SrO₂ [Cmcm], -1% biaxial strain in the (001) plane / r2SCAN+D3(BJ) / lowest optical phonon at the zone centre (negative if imaginary): 80.91 cm⁻¹ / mean electronic relative permittivity: 2.704 / long-wavelength refractive index (mean over directions): 1.644
Mg₃Ni₄Pd₂Sb₃ [Imm2] / BLYP / density of states within about 0.4 eV of the Fermi level: 0.514 states/eV per atom / energy of mixing from MgPd2Sb and MgNi2Sb in the Fm-3m structure: 18.68 meV/atom
ordered Sc₀.₅Ga₀.₅N [R3m] / PET-OMat-S (machine-learned potential) / formation energy: -1.0 eV/atom
Sn₃Si₂Ge [Imm2], -1.5% biaxial strain in the (001) plane, other dimensions held / PBE0-1/3 / calculated smallest direct gap: 2.371 eV / energy relative to the unstrained cell: 5.877 meV/atom / mean in-plane stress, positive in tension: -2.436 GPa
Ca₂Mg₃Cu [R-3m] / OFR2 / volume: 24 Å³/atom
Cd2GeSiAs4 [I-4] / LDA (remark: doubtful: it includes the strain energy of another functional's geometry) / formation energy: -0.1 eV/atom
Hf₃Se₅Te [P3m1] / vdW-DF-cx / density of states within about 0.2 eV of the Fermi level: 0.168 states/eV per atom
La6Al3Zn2Cd [Cmmm] / PBEsol / volume: 26 Å³/atom
Mg3NP [Pm-3m] / HSE06 / calculated band gap: 2.5 eV
KCuS [Cmcm] / N12 / volume: 21 Å³/atom
AsVO₄ [I4₁/amd] / PBEsol / volume: 12 Å³/atom
LaScNi₂ [Amm2] / optB86b-vdW / density of states within about 0.2 eV of the Fermi level: 0.751 states/eV per atom / mean Fermi velocity: 3.350 10⁵ m/s